At the r2SCAN+rVV10 level, Sb2Te3 (R-3m, #166) (tetradymite structure, tensile loading in the [2-1-10] direction, all other stress components relaxed to zero) (remark: past the first instability in r2SCAN+rVV10) shows a distance between the Sb-Te neighbours that the load stretches most (at 20% tensile strain) of 3.301 Å, a distance between the Sb-Te neighbours that the load stretches most (at 22.5% tensile strain) of 3.329 Å, a distance between the Sb-Te neighbours that the load stretches most (at 24.2% tensile strain) of 3.348 Å, a distance between the Sb-Te neighbours that the load stretches most (at 25% tensile strain) of 3.353 Å, a distance between the Sb-Te neighbours that the load stretches most (at 25.6% tensile strain) of 3.359 Å and a distance between the Sb-Te neighbours that the load stretches most (at 26.2% tensile strain) of 3.363 Å.